{"formula": "Al2SbAs", "sg": "P-4m2, No. 115", "xc": "HSE06 with spin-orbit coupling", "calculated bandgap [eV]": 1.14}
{"formula": "beryllium imide", "sg": "P4/nmm, No. 129", "xc": "r2SCAN+rVV10", "G [GPa]": 48, "modulus of elasticity [GPa]": 112}
{"formula": "MgRuB4", "sg": "Pbam, No. 55", "xc": "r2SCAN+rVV10", "cell volume per atom [Å³ per atom]": 9.3}
{"formula": "manganese(II) oxide", "sg": "F-43m, No. 216", "case": "temperature: 300, grain: 50", "xc": "Boltzmann equation in PET-OMat, on a structure that the potential relaxed and DFT didn't", "average lattice thermal conductivity at 300 K for a grain size of 50 nm (BTE, machine-learning potential) [W/m·K]": 15.79}